First-principles data

At the hybrid DFT (HSE06) level, Ir on Ga's site in zinc-blende GaAs in F-43m (charge +1, 1 unpaired electron) (remark: rough, as its electronic state depends on the k-points) shows an on-site force constant of Ir (softest direction) of 15.9 eV/Å², an on-site force constant of Ir (intermediate direction) of 16.1 eV/Å² and an on-site force constant of Ir (stiffest direction) of 16.1 eV/Å².